| Crystal | System | Theory | Remark | Initial-state In 1s core-level binding energy shift relative to the In average in the defect-free film [eV] | Initial-state In 1s core-level binding energy shift relative to the same atom in the defect-free structure [eV] |
|---|---|---|---|---|---|
| amorphous InGaZnO_x (In/Ga/Zn molar ratio 4/2/3) | In atom (bonded to 5 O; to 6 O without the defect; 2.51 Å from the defect) at an O vacancy holding one H (charge +1; as H on metal; the missing O was bonded to 1 In, 1 Ga and 2 Zn; nearest metals Zn at 1.8 Å, Zn at 2.1 Å, In at 2.5 Å, Ga at 2.9 Å and Zn at 3.4 Å) | r²SCAN | not checked against measurements; a learned potential made the glass; without the cell's charged background, about 0.2 eV higher per unit of positive charge; with the core hole its sign may differ | 0.15 | 0.22 |
| low-density amorphous structure of InGaZnO4 at 5.53 grams per cubic centimetre | In atom (bonded to 5 O and 1 H; to 5 O without the defect; 2.04 Å from the defect) at interstitial H (charge -1; as H on metal; nearest metals In at 1.9 Å, In at 2.0 Å, In at 3.6 Å, In at 3.7 Å and In at 3.7 Å) | r²SCAN | not checked against measurements; a learned potential made the glass; usually not the lowest form at this charge; without the cell's charged background, about 0.2 eV higher per unit of positive charge; with the core hole its sign may differ | 0.10 | -0.25 |
| amorphous InGaZnO_x (In/Ga/Zn molar ratio 2/1/1) | In atom (bonded to 5 O; to 6 O without the defect; 2.68 Å from the defect) at interstitial H (charge -1; as a hydroxyl; nearest metals In at 2.7 Å, In at 2.8 Å, In at 2.9 Å, Ga at 2.9 Å and Ga at 2.9 Å) | r²SCAN | not checked against measurements; a learned potential made the glass; metals trap two of the electrons, and in HSE06 such forms are almost never as stable as charge +1; includes a lasting rearrangement of the glass; without the cell's charged background, about 0.2 eV higher per unit of positive charge; with the core hole its sign may differ | 0.43 | 0.52 |
| non-crystalline In-Ga oxide of metal composition In:Ga = 1:1 | In atom (bonded to 5 O; 3.96 Å from the defect) at interstitial H (charge -1; as a hydroxyl; nearest metals Ga at 2.6 Å, In at 2.6 Å, In at 2.6 Å, In at 2.7 Å and In at 3.2 Å) | r²SCAN | not checked against measurements; a learned potential made the glass; it may ionize in a larger cell; metals trap two of the electrons, and in HSE06 such forms are almost never as stable as charge +1; without the cell's charged background, about 0.2 eV higher per unit of positive charge; with the core hole its sign may differ | -0.04 | -0.09 |
| amorphous InGaZnO_x (In/Ga/Zn molar ratio 10/1/1) | In atom (bonded to 6 O; to 5 O without the defect; 3.35 Å from the defect) at an O vacancy (charge +2; the missing O was bonded to 3 In; nearest metals In at 1.7 Å, In at 2.3 Å, In at 2.4 Å, In at 3.1 Å and In at 3.3 Å) | r²SCAN | not checked against measurements; a learned potential made the glass; includes a lasting rearrangement of the glass; without the cell's charged background, about 0.2 eV higher per unit of positive charge; with the core hole its sign may differ | 0.10 | -0.22 |
| amorphous In2O3 | In atom (bonded to 6 O; 3.40 Å from the defect) at interstitial H (charge -1; as H on metal; nearest metals In at 1.8 Å, In at 2.0 Å, In at 2.2 Å, In at 3.0 Å and In at 3.4 Å) | r²SCAN | not checked against measurements; a learned potential made the glass; usually not the lowest form at this charge; includes a lasting rearrangement of the glass; without the cell's charged background, about 0.2 eV higher per unit of positive charge; with the core hole its sign may differ | -0.26 | -0.09 |
| non-crystalline In-Ga oxide of metal composition In:Ga = 2:1 | In atom (with a share of the trapped electrons; neighbours O at 2.08, 2.12 and 2.22 Å; nearest metal In at 2.79 Å; 1.71 Å from the defect) at an O vacancy (charge 0; the missing O was bonded to 3 In and 1 Ga; nearest metals In at 1.7 Å, In at 2.0 Å, Ga at 2.2 Å, In at 2.7 Å and Ga at 3.3 Å) | r²SCAN | not checked against measurements; a learned potential made the glass; includes a lasting rearrangement of the glass; with the core hole its sign may differ | 0.49 | 0.15 |
| amorphous In-Ga-Zn oxide (In:Ga:Zn = 4:1:1) | In atom (bonded to 5 O; 3.14 Å from the defect) at interstitial H (charge +1; as a hydroxyl; nearest metals In at 2.7 Å, In at 2.7 Å, In at 2.8 Å, In at 3.0 Å and In at 3.1 Å) | r²SCAN | not checked against measurements; a learned potential made the glass; the structure isn't a minimum in HSE06; includes a lasting rearrangement of the glass; without the cell's charged background, about 0.2 eV higher per unit of positive charge; with the core hole its sign may differ | 0.21 | 0.04 |
| amorphous In-Ga-Zn oxide (In:Ga:Zn = 2:2:1) | In atom (with a share of the trapped electrons; neighbours O at 2.07, 2.12, 2.32 and 2.51 Å; nearest metal In at 2.74 Å; 2.64 Å from the defect) at interstitial H (charge -1; as a hydroxyl; nearest metals In at 2.6 Å, Ga at 2.7 Å, In at 2.8 Å, In at 2.9 Å and In at 2.9 Å) | r²SCAN | not checked against measurements; a learned potential made the glass; the structure isn't a minimum in HSE06; metals trap two of the electrons, and in HSE06 such forms are almost never as stable as charge +1; includes a lasting rearrangement of the glass; without the cell's charged background, about 0.2 eV higher per unit of positive charge; with the core hole its sign may differ | -0.01 | -0.04 |
| non-crystalline In-Ga oxide of metal composition In:Ga = 3:1 | In atom (bonded to 5 O; 3.45 Å from the defect) (the higher in shift of 2 such) at an O vacancy holding one H (charge -1; as H on metal; the missing O was bonded to 2 In and 1 Ga; nearest metals In at 2.0 Å, In at 2.0 Å, In at 3.4 Å, In at 3.4 Å and In at 3.5 Å) | r²SCAN | not checked against measurements; a learned potential made the glass; metals trap two of the electrons, and in HSE06 such forms are almost never as stable as charge +1; without the cell's charged background, about 0.2 eV higher per unit of positive charge; with the core hole its sign may differ | -0.09 | -0.03 |
| non-crystalline In-Zn oxide of metal composition In:Zn = 1:1 | In atom (bonded to 6 O; 3.81 Å from the defect) at an O vacancy holding one H (charge +1; as H on metal; the missing O was bonded to 3 In and 1 Zn; nearest metals In at 2.0 Å, In at 2.3 Å, In at 2.5 Å, Zn at 2.6 Å and Zn at 2.6 Å) | r²SCAN | not checked against measurements; a learned potential made the glass; without the cell's charged background, about 0.2 eV higher per unit of positive charge; with the core hole its sign may differ | -0.64 | -0.01 |
| amorphous InGaZnO_x (In/Ga/Zn molar ratio 3/1/1) | In atom (bonded to 6 O; 2.50 Å from the defect) at an O vacancy holding two H (charge +2; as one H on metal and a hydroxyl; the missing O was bonded to 3 In; nearest metals In at 1.8 Å, In at 2.5 Å, In at 2.7 Å, Zn at 3.3 Å and In at 3.5 Å) | r²SCAN | not checked against measurements; a learned potential made the glass; without the cell's charged background, about 0.2 eV higher per unit of positive charge; with the core hole its sign may differ | 0.08 | -0.08 |
| amorphous InGaZnO_x (In/Ga/Zn molar ratio 2/3/1) | In atom (bonded to 5 O; 3.47 Å from the defect) at an O vacancy holding one H (charge -1; as H on metal; the missing O was bonded to 2 In and 1 Ga; nearest metals Ga at 1.8 Å, In at 2.2 Å, In at 2.2 Å, Ga at 3.4 Å and In at 3.5 Å) | r²SCAN | not checked against measurements; a learned potential made the glass; it may ionize in a larger cell; metals trap two of the electrons, and in HSE06 such forms are almost never as stable as charge +1; includes a lasting rearrangement of the glass; without the cell's charged background, about 0.2 eV higher per unit of positive charge; with the core hole its sign may differ | 0.45 | 0.38 |
| amorphous InGaZnO_x (In/Ga/Zn molar ratio 2/1/2) | In atom (bonded to 5 O; 3.41 Å from the defect) at interstitial H (charge +1; as a hydroxyl; nearest metals In at 2.5 Å, Zn at 2.7 Å, In at 2.8 Å, Ga at 2.9 Å and In at 3.1 Å) | r²SCAN | not checked against measurements; a learned potential made the glass; without the cell's charged background, about 0.2 eV higher per unit of positive charge; with the core hole its sign may differ | 0.21 | 0.01 |
| amorphous InGaZnO_x (In/Ga/Zn molar ratio 3/2/1) | In atom (bonded to 6 O; 2.69 Å from the defect) at interstitial H (charge -1; as a hydroxyl; nearest metals Zn at 2.3 Å, Ga at 2.5 Å, In at 2.7 Å, In at 2.7 Å and In at 2.7 Å) | r²SCAN | not checked against measurements; a learned potential made the glass; it may ionize in a larger cell; metals trap two of the electrons, and in HSE06 such forms are almost never as stable as charge +1; includes a lasting rearrangement of the glass; without the cell's charged background, about 0.2 eV higher per unit of positive charge; with the core hole its sign may differ | 0.22 | 0.01 |
| amorphous InGaZnO_x (In/Ga/Zn molar ratio 3/1/2) | In atom (bonded to 6 O; to 5 O without the defect; 2.82 Å from the defect) at interstitial H (charge -1; as a hydroxyl; nearest metals Zn at 2.4 Å, Zn at 2.4 Å, Zn at 2.5 Å, In at 2.8 Å and In at 2.9 Å) | r²SCAN | not checked against measurements; a learned potential made the glass; metals trap two of the electrons, and in HSE06 such forms are almost never as stable as charge +1; without the cell's charged background, about 0.2 eV higher per unit of positive charge; with the core hole its sign may differ | -0.54 | -0.23 |